Simulation summary

At the r2SCAN + SOC level, AgZnAsO4 (No. 82) shows a r2SCAN gap with the coupling of 1.44 eV.
At the r2SCAN + SOC level, YSbO4 (No. 14) shows a r2SCAN gap with the coupling of 3.33 eV.
According to r2SCAN + SOC, ZnGa2Se2S2 (C2) has a r2SCAN gap with the coupling of 2.28 eV.
At the r2SCAN + SOC level, Rb2CaCuCl5 (rubidium calcium copper chloride) (No. 36) shows a r2SCAN gap with the coupling of 2.68 eV.
According to r2SCAN + SOC, Bi2AuNpO8 (bismuth gold neptunium oxide) (No. 2) has a r2SCAN gap with the coupling of 0.75 eV.
According to r2SCAN + SOC, In2O3 (C2/m) has a r2SCAN gap with the coupling of 1.56 eV. Experimentally, In2O3 (Ia-3) has a band gap of 2.6 eV.
At the r2SCAN + SOC level, HP-RbB3O5 shows a r2SCAN gap with the coupling of 6.52 eV.
At the r2SCAN + SOC level, C9H7N7 (Pc) shows a r2SCAN gap with the coupling of 3.57 eV.
According to r2SCAN + SOC, Rb3Ac3ZrO8 (rubidium actinium zirconium oxide) (No. 166) has a r2SCAN gap with the coupling of 2.83 eV.
At the r2SCAN + SOC level, FeSeS (No. 31) shows a r2SCAN gap with the coupling of 0.98 eV.
According to r2SCAN + SOC, C15H12N2O4 (No. 2) has a r2SCAN gap with the coupling of 1.95 eV.
According to r2SCAN + SOC, LaY7O12 (lanthanum yttrium oxide) (No. 24) has a r2SCAN gap with the coupling of 4.29 eV.